Calculations on a neutral Sb-on-Te antisite (site 2 of 3) in SbGaTe3 [P-1] (30-atom cell, from the pure elements) with r2SCAN+D3(BJ) yield a defect formation energy of 0.9 eV.
Calculations on a thin (110)-oriented layer of Ca4 Mg1 Sr1 (film thickness ~8 Å, plane indexed on the ordered lattice) with r²SCAN yield a work function of 2.9 eV.
With HISS, we obtain for the (110) surface of AgSnInSe3 [Cmcm] (11.3 Å film) a calculated smallest direct gap of 1.529 eV.
Calculations on a neutral chlorine vacancy defect in a sheet of Cl1 H2 La1 (periodic cell with 72 atoms) with HSE12s (remark: doubtful) yield an electron affinity of 3.6 eV.
Calculations on the N1 Ti1 Zr2 (100) surface [Immm, orthorhombic] (6.6 Å slab) with r2SCAN+SOC (remark: doubtful: it includes the strain energy of another functional's geometry) yield a surface energy of 2.4 J/m².
Calculations on Ge1 Nb1 Ru1 [P-6m2, hexagonal] with PET-MAD-S 1.6 (machine-learned potential) yield a volume of 15 Å³ per atom.
With r²SCAN, we obtain for the Ga1 Hf2 N1 (10-10) surface [P63/mmc, hexagonal] (8.3 Å slab) a surface energy of 2.4 J/m².
With HSE, we obtain for the Cu2 Ta1 (11-20) surface [P6/mmm, hexagonal] (8.4 Å slab) (remark: doubtful: it includes the strain energy of another functional's geometry) a surface energy of 2.4 J/m².
With optB86b-vdW, we obtain for Al1 N1 Zr3 [Cmcm, orthorhombic] a density of states within about 0.4 eV of the Fermi level of 0.624 states/eV per atom.
With HSE, we obtain for the (100) surface of CoPd3 [I4/mmm] (5.7 Å film) a work function of 4.7 eV.
Calculations on the Hg1 Te3 Zn2 (010) surface [Cc, monoclinic] (13.2 Å slab) with HSE yield an electron affinity of 3.7 eV.
Calculations on Ir substituting for Mo (site 1 of 2) in β′-MoO3 [P21/c] (1 in 8) with BEEF-vdW (remark: doubtful: it includes the strain energy of another functional's geometry) yield a substitution energy of 7.0 eV.
Calculations on O1 S1 U1 [P4/nmm, tetragonal] with OFR2 yield a largest spin moment on one atom of 1.899 μB. Experimentally, it has an ordered moment of 2 μB (PbFCl type, for U).
Calculations on the O6 Sr1 W2 (010) surface [C2/m, monoclinic] (17.6 Å slab) with r2SCAN+rVV10 yield an electron affinity of 4.6 eV.
With HSE, we obtain for Co5Ni7B4 [P1] (remark: doubtful: it includes the strain energy of another functional's geometry) an energy of formation of -0.1 eV per atom.
With HSE, we obtain for zinc blende AlN a calculated widest gap near the Fermi level of 4.552 eV and a calculated gap between filled and empty levels of 4.552 eV. In the lab, it shows a band gap of 5.4 eV (zincblende, 298 K).